First-principles data

mercury zinc sulfide (Hg$_2$Zn$_3$S$_5$) [R3m], (11$\bar{2}$0) facet, 7.8 Å film by rev-vdW-DF2 (remark: doubtful: it includes the strain energy of another functional's geometry) -> surface energy per unit area 0.38 J m⁻²